{"formula": "ZrRhGa", "sg": "P-62m", "case": "r2SCAN structure", "xc": "LAK + Boltzmann transport with a constant relaxation time", "remark": "the same calculation in r2SCAN missed its lab check on Hall coefficients for a constant mean free path; so anisotropic that a polycrystal's value can lie far from the mean", "ordinary weak-field Hall coefficient at 295 K (negative if electron-like) (field along a) [×10⁻¹⁰ m³/C]": -1.75, "ordinary weak-field Hall coefficient at 295 K (negative if electron-like) (field along c) [×10⁻¹⁰ m³/C]": 6.40, "ordinary weak-field Hall coefficient at 295 K (negative if electron-like) (averaged over directions) [×10⁻¹⁰ m³/C]": 0.970}
{"formula": "1T-tantalum carbosulfide", "sg": "P-3m1", "case": "r2SCAN structure", "xc": "r²SCAN+SOC + Boltzmann transport with a constant relaxation time", "remark": "the same calculation in r2SCAN missed its lab check on Hall coefficients for a constant mean free path; without dispersion, so weakly bound layers or chains may lie too far apart; the mean Hall coefficient's sign depends on the scattering that is assumed; so anisotropic that a polycrystal's value can lie far from the mean; numerically unsure, as it hardly conducts in one direction", "ordinary weak-field Hall coefficient at 295 K (negative if electron-like) (field along a) [×10⁻¹⁰ m³/C]": 2.61, "ordinary weak-field Hall coefficient at 295 K (negative if electron-like) (field along c) [×10⁻¹⁰ m³/C]": -1.91, "ordinary weak-field Hall coefficient at 295 K (negative if electron-like) (averaged over directions) [×10⁻¹⁰ m³/C]": 1.10}
{"formula": "Al1 Lu1 Pd1", "sg": "P-62m", "case": "r2SCAN structure", "xc": "r²SCAN+SOC + Boltzmann transport with a constant mean free path", "remark": "the same calculation in r2SCAN missed its lab check; so anisotropic that a polycrystal's value can lie far from the mean", "ordinary weak-field Hall coefficient at 295 K (negative if electron-like) (field along a) [×10⁻¹⁰ m³/C]": 0.753, "ordinary weak-field Hall coefficient at 295 K (negative if electron-like) (field along c) [×10⁻¹⁰ m³/C]": 0.574, "ordinary weak-field Hall coefficient at 295 K (negative if electron-like) (averaged over directions) [×10⁻¹⁰ m³/C]": 0.693}
{"formula": "Ca1 Cd1 Pd1", "sg": "Pnma", "case": "r2SCAN structure, axes b < a < c", "xc": "HSE06 + Boltzmann transport with a constant relaxation time", "remark": "the same calculation in r2SCAN missed its lab check on Hall coefficients for a constant mean free path; a component's sign depends on the scattering that is assumed", "ordinary weak-field Hall coefficient at 295 K (negative if electron-like) (field along a) [×10⁻¹⁰ m³/C]": 0.199, "ordinary weak-field Hall coefficient at 295 K (negative if electron-like) (field along b) [×10⁻¹⁰ m³/C]": -1.20, "ordinary weak-field Hall coefficient at 295 K (negative if electron-like) (field along c) [×10⁻¹⁰ m³/C]": -0.684, "ordinary weak-field Hall coefficient at 295 K (negative if electron-like) (averaged over directions) [×10⁻¹⁰ m³/C]": -0.563}
{"formula": "Hf2 Pd1", "sg": "Fd-3m", "case": "r2SCAN structure", "xc": "LAK + Boltzmann transport with a constant relaxation time", "remark": "the same calculation in r2SCAN missed its lab check on Hall coefficients for a constant mean free path; it has a gap, or nearly one, in some functional, so may be no metal", "ordinary weak-field Hall coefficient at 295 K (negative if electron-like) [×10⁻¹⁰ m³/C]": 17.5}
{"formula": "Ni2 Sb2 Sr1", "sg": "I4/mmm", "case": "r2SCAN structure", "xc": "r²SCAN + Boltzmann transport with a constant relaxation time", "remark": "this method missed its lab check on Hall coefficients for a constant mean free path", "ordinary weak-field Hall coefficient at 295 K (negative if electron-like) (field along a) [×10⁻¹⁰ m³/C]": 2.64, "ordinary weak-field Hall coefficient at 295 K (negative if electron-like) (field along c) [×10⁻¹⁰ m³/C]": -0.511, "ordinary weak-field Hall coefficient at 295 K (negative if electron-like) (averaged over directions) [×10⁻¹⁰ m³/C]": 1.59}
{"formula": "mercury", "sg": "P6/mmm", "case": "r2SCAN structure", "xc": "r²SCAN + Boltzmann transport with a constant mean free path", "remark": "this method missed its lab check; the lattice has imaginary phonons at 295 K in one or more functionals", "ordinary weak-field Hall coefficient at 295 K (negative if electron-like) (field along a) [×10⁻¹⁰ m³/C]": -12.1, "ordinary weak-field Hall coefficient at 295 K (negative if electron-like) (field along c) [×10⁻¹⁰ m³/C]": -10.8, "ordinary weak-field Hall coefficient at 295 K (negative if electron-like) (averaged over directions) [×10⁻¹⁰ m³/C]": -11.7}
{"formula": "costibite (cobalt antimony sulfide)", "case": "r2SCAN structure, axes a < b < c", "xc": "PBEsol + Boltzmann transport with a constant mean free path", "remark": "the same calculation in r2SCAN missed its lab check; it has a gap, or nearly one, in some functional, so may be no metal; a component's sign depends on the scattering that is assumed", "ordinary weak-field Hall coefficient at 295 K (negative if electron-like) (field along a) [×10⁻¹⁰ m³/C]": -29.0, "ordinary weak-field Hall coefficient at 295 K (negative if electron-like) (field along b) [×10⁻¹⁰ m³/C]": 3.88, "ordinary weak-field Hall coefficient at 295 K (negative if electron-like) (field along c) [×10⁻¹⁰ m³/C]": -16.4, "ordinary weak-field Hall coefficient at 295 K (negative if electron-like) (averaged over directions) [×10⁻¹⁰ m³/C]": -13.8}
{"formula": "Ca1 Cd1 Sn1", "sg": "P-62m", "case": "r2SCAN structure", "xc": "PBEsol + Boltzmann transport with a constant relaxation time", "remark": "the same calculation in r2SCAN missed its lab check on Hall coefficients for a constant mean free path; the mean Hall coefficient's sign depends on the scattering that is assumed", "ordinary weak-field Hall coefficient at 295 K (negative if electron-like) (field along a) [×10⁻¹⁰ m³/C]": -3.74, "ordinary weak-field Hall coefficient at 295 K (negative if electron-like) (field along c) [×10⁻¹⁰ m³/C]": -1.50, "ordinary weak-field Hall coefficient at 295 K (negative if electron-like) (averaged over directions) [×10⁻¹⁰ m³/C]": -2.99}
{"formula": "Cu4 Sc1 Sn1", "sg": "F-43m", "case": "r2SCAN structure", "xc": "PBEsol + Boltzmann transport with a constant relaxation time", "remark": "the same calculation in r2SCAN missed its lab check on Hall coefficients for a constant mean free path; the lattice has imaginary phonons at 295 K in one or more functionals", "ordinary weak-field Hall coefficient at 295 K (negative if electron-like) [×10⁻¹⁰ m³/C]": -3.56}
{"formula": "Y2ReC2", "sg": "Pnma", "case": "r2SCAN structure, axes b < a < c", "xc": "PBEsol + Boltzmann transport with a constant mean free path", "remark": "the same calculation in r2SCAN missed its lab check; the mean Hall coefficient's sign depends on the scattering that is assumed", "ordinary weak-field Hall coefficient at 295 K (negative if electron-like) (field along a) [×10⁻¹⁰ m³/C]": -6.02, "ordinary weak-field Hall coefficient at 295 K (negative if electron-like) (field along b) [×10⁻¹⁰ m³/C]": 13.8, "ordinary weak-field Hall coefficient at 295 K (negative if electron-like) (field along c) [×10⁻¹⁰ m³/C]": -7.34, "ordinary weak-field Hall coefficient at 295 K (negative if electron-like) (averaged over directions) [×10⁻¹⁰ m³/C]": 0.158}
{"formula": "Ir2 Si2 Y1", "sg": "I4/mmm", "case": "r2SCAN structure", "xc": "r²SCAN+SOC + Boltzmann transport with a constant mean free path", "remark": "the same calculation in r2SCAN missed its lab check", "ordinary weak-field Hall coefficient at 295 K (negative if electron-like) (field along a) [×10⁻¹⁰ m³/C]": 4.12, "ordinary weak-field Hall coefficient at 295 K (negative if electron-like) (field along c) [×10⁻¹⁰ m³/C]": 2.50, "ordinary weak-field Hall coefficient at 295 K (negative if electron-like) (averaged over directions) [×10⁻¹⁰ m³/C]": 3.58}
{"formula": "Ga1 Li2 Rh1", "sg": "F-43m", "case": "r2SCAN structure", "xc": "LAK + Boltzmann transport with a constant mean free path", "remark": "the same calculation in r2SCAN missed its lab check; the mean Hall coefficient's sign depends on the scattering that is assumed", "ordinary weak-field Hall coefficient at 295 K (negative if electron-like) [×10⁻¹⁰ m³/C]": -0.265}
{"formula": "Pd3P", "sg": "Pnma", "case": "r2SCAN structure, axes c < a < b", "xc": "PBEsol + Boltzmann transport with a constant relaxation time", "remark": "the same calculation in r2SCAN missed its lab check on Hall coefficients for a constant mean free path", "ordinary weak-field Hall coefficient at 295 K (negative if electron-like) (field along a) [×10⁻¹⁰ m³/C]": 0.617, "ordinary weak-field Hall coefficient at 295 K (negative if electron-like) (field along b) [×10⁻¹⁰ m³/C]": -1.17, "ordinary weak-field Hall coefficient at 295 K (negative if electron-like) (field along c) [×10⁻¹⁰ m³/C]": -1.68, "ordinary weak-field Hall coefficient at 295 K (negative if electron-like) (averaged over directions) [×10⁻¹⁰ m³/C]": -0.742}
{"formula": "Hg3 Zr1", "sg": "Pm-3m", "case": "r2SCAN structure", "xc": "PBEsol + Boltzmann transport with a constant relaxation time", "remark": "the same calculation in r2SCAN missed its lab check on Hall coefficients for a constant mean free path; the lattice has imaginary phonons at 295 K in one or more functionals; the mean Hall coefficient's sign depends on the scattering that is assumed", "ordinary weak-field Hall coefficient at 295 K (negative if electron-like) [×10⁻¹⁰ m³/C]": -2.46}
{"formula": "Ni1 P1 Rh1", "sg": "P-62m", "case": "r2SCAN structure", "xc": "r²SCAN + Boltzmann transport with a constant relaxation time", "remark": "this method missed its lab check on Hall coefficients for a constant mean free path; the mean Hall coefficient's sign depends on the scattering that is assumed", "ordinary weak-field Hall coefficient at 295 K (negative if electron-like) (field along a) [×10⁻¹⁰ m³/C]": 1.14, "ordinary weak-field Hall coefficient at 295 K (negative if electron-like) (field along c) [×10⁻¹⁰ m³/C]": -2.54, "ordinary weak-field Hall coefficient at 295 K (negative if electron-like) (averaged over directions) [×10⁻¹⁰ m³/C]": -0.083}
{"formula": "As2 Ni1 Zr2", "sg": "P6₃/mmc", "case": "r2SCAN structure", "xc": "LAK + Boltzmann transport with a constant mean free path", "remark": "the same calculation in r2SCAN missed its lab check", "ordinary weak-field Hall coefficient at 295 K (negative if electron-like) (field along a) [×10⁻¹⁰ m³/C]": -25.8, "ordinary weak-field Hall coefficient at 295 K (negative if electron-like) (field along c) [×10⁻¹⁰ m³/C]": -27.7, "ordinary weak-field Hall coefficient at 295 K (negative if electron-like) (averaged over directions) [×10⁻¹⁰ m³/C]": -26.5}
{"formula": "In1 La1 Rh1", "sg": "P-62m", "case": "r2SCAN structure", "xc": "LAK + Boltzmann transport with a constant relaxation time", "remark": "the same calculation in r2SCAN missed its lab check on Hall coefficients for a constant mean free path; a component's sign depends on the scattering that is assumed", "ordinary weak-field Hall coefficient at 295 K (negative if electron-like) (field along a) [×10⁻¹⁰ m³/C]": -2.57, "ordinary weak-field Hall coefficient at 295 K (negative if electron-like) (field along c) [×10⁻¹⁰ m³/C]": -4.62, "ordinary weak-field Hall coefficient at 295 K (negative if electron-like) (averaged over directions) [×10⁻¹⁰ m³/C]": -3.25}
{"formula": "Rh3 Te2", "sg": "Cmcm", "case": "r2SCAN structure, axes a < c < b", "xc": "HSE06 + Boltzmann transport with a constant relaxation time", "remark": "the same calculation in r2SCAN missed its lab check on Hall coefficients for a constant mean free path; the mean Hall coefficient's sign depends on the scattering that is assumed; so anisotropic that a polycrystal's value can lie far from the mean", "ordinary weak-field Hall coefficient at 295 K (negative if electron-like) (field along a) [×10⁻¹⁰ m³/C]": -4.45, "ordinary weak-field Hall coefficient at 295 K (negative if electron-like) (field along b) [×10⁻¹⁰ m³/C]": 2.54, "ordinary weak-field Hall coefficient at 295 K (negative if electron-like) (field along c) [×10⁻¹⁰ m³/C]": 1.24, "ordinary weak-field Hall coefficient at 295 K (negative if electron-like) (averaged over directions) [×10⁻¹⁰ m³/C]": -0.222}
{"formula": "L21 Pd₂HfAl", "case": "r2SCAN structure", "xc": "r²SCAN+SOC + Boltzmann transport with a constant relaxation time", "remark": "the same calculation in r2SCAN missed its lab check on Hall coefficients for a constant mean free path; the lattice has imaginary phonons at 295 K in one or more functionals", "ordinary weak-field Hall coefficient at 295 K (negative if electron-like) [×10⁻¹⁰ m³/C]": 0.000}
{"formula": "La2Rh2In", "sg": "P4/mbm", "case": "r2SCAN structure", "xc": "r²SCAN+SOC + Boltzmann transport with a constant relaxation time", "remark": "the same calculation in r2SCAN missed its lab check on Hall coefficients for a constant mean free path", "ordinary weak-field Hall coefficient at 295 K (negative if electron-like) (field along a) [×10⁻¹⁰ m³/C]": -6.52, "ordinary weak-field Hall coefficient at 295 K (negative if electron-like) (field along c) [×10⁻¹⁰ m³/C]": -18.9, "ordinary weak-field Hall coefficient at 295 K (negative if electron-like) (averaged over directions) [×10⁻¹⁰ m³/C]": -10.7}
{"formula": "Cu1 Ge1 Sc1", "sg": "P-62m", "case": "r2SCAN structure", "xc": "r²SCAN+SOC + Boltzmann transport with a constant relaxation time", "remark": "the same calculation in r2SCAN missed its lab check on Hall coefficients for a constant mean free path; the mean Hall coefficient's sign depends on the scattering that is assumed; so anisotropic that a polycrystal's value can lie far from the mean", "ordinary weak-field Hall coefficient at 295 K (negative if electron-like) (field along a) [×10⁻¹⁰ m³/C]": -11.8, "ordinary weak-field Hall coefficient at 295 K (negative if electron-like) (field along c) [×10⁻¹⁰ m³/C]": 47.9, "ordinary weak-field Hall coefficient at 295 K (negative if electron-like) (averaged over directions) [×10⁻¹⁰ m³/C]": 8.12}
{"formula": "Ge1 Pd1 Zr1", "sg": "Pnma", "case": "r2SCAN structure, axes b < a < c", "xc": "LAK + Boltzmann transport with a constant relaxation time", "remark": "the same calculation in r2SCAN missed its lab check on Hall coefficients for a constant mean free path; its Fermi surface is small, so slight doping could change this greatly", "ordinary weak-field Hall coefficient at 295 K (negative if electron-like) (field along a) [×10⁻¹⁰ m³/C]": -266, "ordinary weak-field Hall coefficient at 295 K (negative if electron-like) (field along b) [×10⁻¹⁰ m³/C]": 92.0, "ordinary weak-field Hall coefficient at 295 K (negative if electron-like) (field along c) [×10⁻¹⁰ m³/C]": 91.0, "ordinary weak-field Hall coefficient at 295 K (negative if electron-like) (averaged over directions) [×10⁻¹⁰ m³/C]": -27.5}
{"formula": "Ba1 Ge1 Zn1", "sg": "P6₃/mmc", "case": "r2SCAN structure", "xc": "r²SCAN+SOC + Boltzmann transport with a constant mean free path", "remark": "the same calculation in r2SCAN missed its lab check; the mean Hall coefficient's sign depends on the scattering that is assumed; so anisotropic that a polycrystal's value can lie far from the mean", "ordinary weak-field Hall coefficient at 295 K (negative if electron-like) (field along a) [×10⁻¹⁰ m³/C]": -30.8, "ordinary weak-field Hall coefficient at 295 K (negative if electron-like) (field along c) [×10⁻¹⁰ m³/C]": 11.7, "ordinary weak-field Hall coefficient at 295 K (negative if electron-like) (averaged over directions) [×10⁻¹⁰ m³/C]": -16.7}